## calcium fluoride (Fm-3m, no. 225), cobalt interstitial
r2SCAN results
remark: a lower state may be missing
unpaired electron number in the q = +3 state: 4
unpaired electron number in the q = +2 state: 3
unpaired electron number in the q = +1 state: 2
unpaired electron number in the q = 0 state: 3
unpaired electron number in the q = -1 state: 2
unpaired electron number in the q = -2 state: 1

## ferroelectric LiTaO3 (R3c), Ca on Ta's site
r2SCAN results
unpaired electron number in the q = +1 state: 0.0
unpaired electron number in the q = -2 state: 1
unpaired electron number in the q = -3 state: 0.0